DFT results

According to r2SCAN+rVV10 with HSE06 band edges, Ru on the Al site (RuAl) in Al4Sb3As in #215 (an ordered alloy) (remark: spin-orbit coupling matters here, and is left out; less sure for a partly filled d or f shell) has a (+/0) level relative to the valence band maximum of 0.58 eV, a donor ionization energy (+/0) of 0.84 eV, an acceptor ionization energy (0/-) of 1.21 eV and a (0/-) level's depth below the conduction band minimum of 0.21 eV.
According to PBE0-D3(BJ)/SMD//B3LYP-D4, Si-Ge bond oxidation by H2O2 + NH3 in water (SiGe, cluster model Si(GeH3)3-GeH3) (3 further explicit waters, etchant at 1 mol/L, its parts already together, multistep oxidation) (remark: this method missed its lab check) has a G(reactant complex) − G(separated reactants) at 25 °C of 26.4 kJ/mol, a free energy of the Si–O bond-forming transition state TS1 relative to the isolated reactants at 25 °C of 69.6 kJ/mol, a free energy ΔG of the reaction intermediate referenced to infinitely separated reactants (adduct, 25 °C) of 63.6 kJ/mol, a ΔG‡ of TS2 measured from the separated reactants at 25 °C (Ge–O formation with Si–Ge and O–O scission) of 89.8 kJ/mol and a ΔG of the product complex vs. separated reactants (25 °C) of -359.6 kJ/mol.
According to r2SCAN + Landauer transport, Ru_Si substitutional defect at the Σ9 (221)/[1-10] symmetric tilt GB in fluorite CoSi2 (0.79 solute atoms per nm²) (remark: this method missed its lab check on pure metals' clean boundaries; may not be converged) has a solute contribution to the specific grain boundary resistance of 1.06 fΩ m², a specific resistance of 3.04 fΩ m², a mean electron reflection probability of 71.2 % and an areal Landauer conductance of 0.2343 ×10¹⁵ S/m².
At the DFT-r2SCAN level, cleavage along the (001) plane of diplatinum silicide in #139 (remark: this method missed its lab check; leaves out plastic flow and lattice trapping) shows a Griffith K_Ic for the least tough crack-front direction of 0.76 MPa m^0.5 and a Griffith fracture toughness K_Ic (max. over crack front orientations) of 0.79 MPa m^0.5.